Calculated properties

| Compound | Case | Theory | Remark | Transition-state ΔZPE with respect to the free molecule and the bare glass [eV] |
|---|---|---|---|---|
| regular-density glassy SiO2 (structure created by bond switching) | reaction Si-O + HF → Si-F + H-O of one molecule with one Si-O bond, for one 1.64 Å Si–O bond chosen for its low-energy transition state, attacked Si coordinated by 4 O, leaving O by 2 Si, Si–O–Si angle 129° | r2SCAN+rVV10 | the glass is a bond-switching model; the highest of 2 saddles | -0.01 |